compound & symmetry & case & method & result \\
\hline
ordered CdS₀.₅Se₀.₅ & #115 & ε_[100] = -2%, uniaxial & Stillinger-Weber (force field) & wavenumber of the lowest-lying optical phonon at the Brillouin zone centre (negative if imaginary) 117.4 1/cm \\
ReMoW₂Te₈ & #6 & ε_[100] = -1.6%, uniaxial & GGA-PBE & average DOS within approximately ±0.4 eV of the Fermi level 0.351 states/eV per atom \\
indium monoselenide & - & two-dimensional structure & GGA-PBE & valence band maximum below the vacuum level 6.05 eV \\
D023 zirconium trialuminide & - & +4.5% (001) biaxial strain & GGA-PBE & average DOS within approximately ±0.2 eV of the Fermi level 0.337 states/eV per atom; strain energy per atom 48.59 meV atom⁻¹; average of the two in-plane principal stresses (tension taken as positive) 8.974 GPa \\
scandium tantalate & #7 & at 12 gigapascals & GGA-PBEsol & maximum distance from Sc to its first-shell neighbors 2.175 Å; dilatation ΔV/V -6.470 % \\
Hg₃CdMg₂O₆ & #146 & - & r2SCAN+rVV10 & cell volume per atom 15.0 Å³/atom \\
Ni₂YSi₂ & #139 & +2% axial strain along [001] at fixed cross-section & GGA-PBEsol & nearest-neighbor distance averaged over all atoms 2.440 Å; minimum first-shell distance around Y 3.034 Å; maximum distance from Y to its first-shell neighbors 3.107 Å \\
zinc silicon nitride & #160 & - & rSCAN & computed direct band gap 1.003 eV \\